At the r2SCAN+rVV10//rev-vdW-DF2 level, the dissociation step *SiHN(CH<sub>3</sub>)<sub>2</sub> → *N(CH<sub>3</sub>)<sub>2</sub> + *SiH on the (321) facet of Mo (remark: the same calculation in rev-vdW-DF2 missed its lab check; further bonds break past the saddle) shows a forward activation barrier from the adsorbed reactant of 0.36 eV. According to r2SCAN+rVV10//rev-vdW-DF2, the reaction CCHCHCCHO* → CCHCHC* + HCO* on Ir(111) (remark: the same calculation in rev-vdW-DF2 missed its lab check) has a forward activation barrier from the adsorbed reactant of 0.61 eV. At the rev-vdW-DF2 level, the reaction Al(acac)(CH3)2* → Al(CH3)2* + acac* on Ru(10-15) (acac: acetylacetonate) (remark: this method missed its lab check; only an estimate, as no saddle converged; further bonds break past the saddle) shows a forward activation barrier from the adsorbed reactant of 0.21 eV and a transition-state energy referenced to the vapour-phase reactant of -2.68 eV. At the optB88-vdW//rev-vdW-DF2 level, the reaction EtCpH* → (EtCp)* + H* on Ni-terminated δ-Ni2Si(100) (axes b < a < c) (EtCpH: 1-ethylcyclopentadiene) (remark: the same calculation in rev-vdW-DF2 missed its lab check) shows a forward activation barrier from the adsorbed reactant of 0.91 eV and a transition-state energy referenced to the vapour-phase reactant of -1.28 eV. According to r2SCAN+rVV10//rev-vdW-DF2, the reaction AlH2(Cp)* → AlH2* + (Cp)* on Al/Ir-terminated IrAl(110) (remark: the same calculation in rev-vdW-DF2 missed its lab check; a bond is so stretched that an adsorbate may be little more than its pieces; the barrier may be far too high, as the path may not begin at the reactant's lowest pose) has a forward activation barrier from the adsorbed reactant of 1.89 eV. At the RPBE//rev-vdW-DF2 level, AlH<sub>3</sub>* → AlH<sub>2</sub>* + H* on Ni(111) (remark: a reactant or product has no intact minimum; further bonds break past the saddle) shows a forward activation barrier from the adsorbed reactant of 0.04 eV and a transition-state energy referenced to the vapour-phase reactant of -1.65 eV. At the r2SCAN+rVV10//rev-vdW-DF2 level, the reaction SiClF* → SiCl* + F* on Si-terminated Mo5Si3(110) (remark: the same calculation in rev-vdW-DF2 missed its lab check) shows a forward activation barrier from the adsorbed reactant of 0.94 eV. According to r2SCAN+rVV10//rev-vdW-DF2, the dissociation step *WO(C<sub>2</sub>H<sub>4</sub>)F<sub>3</sub> → *WOF<sub>3</sub> + *C<sub>2</sub>H<sub>4</sub> on the (110) facet of W (remark: the same calculation in rev-vdW-DF2 missed its lab check) has a forward activation barrier from the adsorbed reactant of 0.40 eV. At the rev-vdW-DF2 level, CH<sub>2</sub>CHCH<sub>2</sub>O* → CH<sub>2</sub>CHCHO* + H* on Cu(111) (remark: this method missed its lab check) shows a forward activation barrier from the adsorbed reactant of 0.88 eV. According to RPBE//rev-vdW-DF2, scission of HN(CH<sub>3</sub>)<sub>2</sub>* into N(CH<sub>3</sub>)<sub>2</sub>* and H* on Si-terminated MnP-type RhSi(011) (cell axes ordered b < a < c) has a forward activation barrier from the adsorbed reactant of 0.91 eV and a transition-state energy referenced to the vapour-phase reactant of 0.10 eV. According to optB88-vdW//rev-vdW-DF2, CH<sub>3</sub>CC_ads → CH<sub>2</sub>CC_ads + H_ads on aluminum-terminated Al<sub>3</sub>Ti(110) (remark: the same calculation in rev-vdW-DF2 missed its lab check) has a forward activation barrier from the adsorbed reactant of 1.30 eV. At the optB88-vdW//rev-vdW-DF2 level, the reaction CH3CHCH3* → CH3CCH3* + H* on Si-terminated NiSi2(111) (remark: the same calculation in rev-vdW-DF2 missed its lab check) shows a forward activation barrier from the adsorbed reactant of 1.84 eV. According to rev-vdW-DF2, the reaction Ti(NH3)Cp2* → TiCp2* + NH3* on N/Ti-terminated TiN(100) (remark: this method missed its lab check; the barrier may be far too high, as the path may not begin at the reactant's lowest pose) has a forward activation barrier from the adsorbed reactant of 0.82 eV. At the r2SCAN+rVV10//rev-vdW-DF2 level, the reaction Ti(CH3NCH2)* → Ti* + CH3NCH2* on Si-terminated TiSi(210) (axes b < c < a) (remark: the same calculation in rev-vdW-DF2 missed its lab check) shows a forward activation barrier from the adsorbed reactant of 1.20 eV. At the optB88-vdW//rev-vdW-DF2 level, the reaction SiHOCH3* → SiOCH3* + H* on Si-terminated HfSi(210) (axes b < c < a) (remark: the same calculation in rev-vdW-DF2 missed its lab check) shows a forward activation barrier from the adsorbed reactant of 0.53 eV. According to optB88-vdW//rev-vdW-DF2, the elementary step Ta(HF)(NH)F(ad) → Ta(NH)F(ad) + HF(ad) on ε-TaN(10-11) terminated by N atoms (remark: the same calculation in rev-vdW-DF2 missed its lab check; freeing the products takes more than this barrier; a reactant or product has no intact minimum) has a forward activation barrier from the adsorbed reactant of 0.36 eV. According to optB88-vdW//rev-vdW-DF2, the decomposition of chemisorbed or physisorbed AlCl3I to surface-bound AlCl2I and Cl on Al/Sc-terminated Al3Sc(111) (remark: the same calculation in rev-vdW-DF2 missed its lab check) has a forward activation barrier from the adsorbed reactant of 0.23 eV. According to optB88-vdW//rev-vdW-DF2, the surface reaction cyclo[CH(SiH)CHCHCHCH]* → cyclo[CH(Si)CHCHCHCH]* + H* on a CsCl-type RuSi(110) surface terminated by both Ru and Si (remark: the same calculation in rev-vdW-DF2 missed its lab check) has a forward activation barrier from the adsorbed reactant of 0.75 eV. According to optB88-vdW//rev-vdW-DF2, the cleavage of adsorbed SiCl<sub>3</sub>OCH(CH<sub>2</sub>N(CH<sub>3</sub>)<sub>2</sub>)(CH<sub>3</sub>) into surface-bound 1-dimethylamino-2-propoxide and SiCl<sub>3</sub> fragments on Ni/Si-terminated NiSi(111) (dmap: 1-dimethylamino-2-propoxide) (remark: the same calculation in rev-vdW-DF2 missed its lab check; it probably has a faster way to split; only an estimate, as no saddle converged) has a forward activation barrier from the adsorbed reactant of 1.14 eV and a transition-state energy referenced to the vapour-phase reactant of -0.47 eV. At the optB88-vdW//rev-vdW-DF2 level, SiCl<sub>2</sub>I_ads → SiCl<sub>2</sub>_ads + I_ads on silicon-terminated CoSi<sub>2</sub>(111) (remark: the same calculation in rev-vdW-DF2 missed its lab check) shows a forward activation barrier from the adsorbed reactant of 0.09 eV. According to r2SCAN+rVV10//rev-vdW-DF2, *Al(CH<sub>3</sub>)<sub>2</sub>Cl<sub>2</sub> → *Al(CH<sub>3</sub>)<sub>2</sub>Cl + *Cl on the Al/Ni-terminated NiAl(110) facet (remark: the same calculation in rev-vdW-DF2 missed its lab check) has a forward activation barrier from the adsorbed reactant of 0.38 eV. According to rev-vdW-DF2, BHF* → BH* + F* on Rh(211) (remark: this method missed its lab check; a lower path, on which other bonds change too, may exist) has a forward activation barrier from the adsorbed reactant of 0.88 eV. At the optB88-vdW//rev-vdW-DF2 level, *AlH(CH<sub>2</sub>CHCH<sub>2</sub>) → *Al(CH<sub>2</sub>CHCH<sub>2</sub>) + *H on the Al/Co-terminated CoAl(110) facet (remark: the same calculation in rev-vdW-DF2 missed its lab check) shows a forward activation barrier from the adsorbed reactant of 0.05 eV. According to r2SCAN+rVV10//rev-vdW-DF2, SiF<sub>2</sub>I<sub>2</sub>_ads → SiF<sub>2</sub>I_ads + I_ads on silicon-terminated Mo<sub>3</sub>Si(110) (remark: the same calculation in rev-vdW-DF2 missed its lab check; the barrier may be too low, as DFT didn't follow the whole path) has a forward activation barrier from the adsorbed reactant of 0.02 eV and a transition-state energy referenced to the vapour-phase reactant of -1.63 eV.